Simulation summary

Compound	Space group	Case	measured	Functional	Remark	Theoretical energy gap [eV]
TlLi₂AsI₆	-	slab model of the (112̄0) surface, ~11 Å thick, indexed on the ordered crystal's axes	-	HSE06	-	2.33
rhombohedral GaSb	No. 166	(0001) slab, slab thickness = 14.2 Å	bulk GaSb (sphalerite, F-43m): band gap 0.72 eV (at Γ)	HSE06	-	0.00
tetragonal MgLiCsS₂	No. 119	(100) slab, slab thickness = 4.2 Å	-	r2SCAN	-	3.46
TiW5Cu2	P-4m2	-	-	HSE12s	-	0.00
monoclinic Ni₂Pt₂W	No. 12	(001) slab, slab thickness = 8.6 Å	-	HSEsol	-	0.00
trigonal VBaAsO₆	No. 149	(112̄0) slab, slab thickness = 10.0 Å	-	HSE06	-	3.91
rhombohedral ordered YTe₀.₅S₀.₅	No. 160	(112̄0) slab, slab thickness = 4.0 Å	-	HSE06	-	0.00
monoclinic Co₃Fe₂Sb₄	No. 8	-	-	SOGGA	-	0.00
monoclinic Pb₄O₂SBr₂	No. 12	-	-	r2SCAN+rVV10	-	2.06
hexagonal Sn₂GaY₆	No. 189	-	-	PBEsol	-	0.00
α-cristobalite GeO2	P41212	(001) surface, 5.4 Å film	bulk GeO2 (rutile, P42/mnm): band gap 4.68 eV	HSE06	-	3.95
rhombohedral Zn₃BeS₂Se₂	No. 160	(112̄0) slab, slab thickness = 3.8 Å	-	HSE03	-	3.83
orthorhombic Rh₅Ge₂Si	No. 55	(100) slab, slab thickness = 5.4 Å	-	HISS	-	0.00
cubic RhNaK₂F₆	No. 225	(110) slab, slab thickness = 8.9 Å	-	HISS	-	5.39
orthorhombic MnSbS₂Cl	No. 62	(010) slab, slab thickness = 7.5 Å	-	HSE06	not the ground state	2.64
trigonal Ga₃BN₂P₂	No. 156	(112̄0) slab, slab thickness = 6.7 Å	-	HSE06	-	2.08
rhombohedral ZrNa₂Cl₆	No. 148	-	-	HSE06+D3(BJ)	-	4.91
monoclinic RbSb	No. 14	(010) slab, slab thickness = 14.3 Å	bulk RbSb (P212121): band gap 0.88 eV	HSE06	-	0.00
TlInTiF6	Cm	(010) surface, 9.1 Å film	-	HISS	-	3.99
monoclinic Sn₂TiS₂Se₄	No. 12	nanosheet, 2 layers thick	-	LDA	-	0.00
tetragonal NiNa₂KO₂	No. 139	-	-	r2SCAN	-	0.00
rhombohedral PbGaAlBr₆	No. 146	-	-	HSE06+D3(BJ)	-	3.60
rhombohedral NiTaSi	No. 166	-	-	HSE06	-	0.00
cubic NpY₃H₈	No. 221	-	-	HSE06	not the ground state	0.00
La2GaAl5	Amm2	-	-	PBEsol	-	0.00
tetragonal SnCs₂Cl₃Br	No. 107	-	-	HSE06	-	2.18
PdAuSnBi	P3m1	(11-20) surface, 4.3 Å film	-	HSE06	-	0.00
tetragonal Cu₂Pt₃Mo	No. 123	-	-	HSE06	-	0.00
TiLiSi₂O₆ clinopyroxene	No. 15	(001) slab, slab thickness = 5.0 Å	-	HSE12	-	2.55
hexagonal BiInSc₄N₂	No. 187	(112̄0) slab, slab thickness = 8.2 Å	-	PBEsol	-	0.00
Ta₂Zr₃C₅	-	slab model of the (100) surface, ~14 Å slab cut parallel to {211} of the cubic parent structure, with Mo occupying the outermost Ta sites	-	HISS	-	0.00
rhombohedral ordered Mg₀.₄Cd₀.₆Se₀.₂Te₀.₈	No. 160	(112̄0) slab, slab thickness = 9.0 Å	-	HSE06	-	2.47